First-principles data

With r2SCAN+rVV10, we obtain for an adsorbed Ag monomer at a type-B step (triangular microfacet) on Rh(111) (remark: the slab's magnetism may be an artefact) an energy at the step's foot relative to the terrace of -0.579 eV.
Calculations on Hf adatom at a close-packed Cu(100) step with r2SCAN+rVV10 (remark: the adatom is metastable, as it's lower once it enters or rearranges the surface) yield an energy at the step's foot relative to the terrace of -0.905 eV.